Formula & System & Functional & Remark & Result \\
\hline
bare β-Ga2O3(010) & surface Ga atom (bonded to 4 O, and to Cl of the adsorbate; 0.3 Å below the adsorbate-free surface's top heavy atom) beside reacted ZrCl4 (split into Cl3Zr (on Ga and O) and Cl (on Ga)), coverage 0.73 per nm² & r2SCAN+rVV10 & the surface is metastable, as it has a lower form; other products may be lower & length of the shortest gallium–oxygen bond 1.88 Å; length of the longest gallium–oxygen bond 2.01 Å; Ga–Cl bond length to the adsorbate 2.26 Å \\
InGaZnO4 (amorphous, 6.9 surface OH per nm²) & surface Ga atom (bonded to 3 O, and to N of the adsorbate; 1.1 Å below the adsorbate-free surface's top heavy atom) beside the adsorbed product of the step O-H* + O-Hf(NMe2)3* → (O)2Hf(NMe2)2* + HNMe2 (earlier: Hf(NMe2)4 binds at O-H and loses NMe2 as HNMe2), coverage 0.86 × 10¹⁴ cm⁻² & r2SCAN+rVV10 & one small patch, and a learned potential made the glass; the surface is metastable, as it has a lower form; the product may have lower forms & length of the shortest gallium–oxygen bond 1.85 Å; length of the longest gallium–oxygen bond 1.91 Å; Ga–N bond length to the adsorbate 1.91 Å \\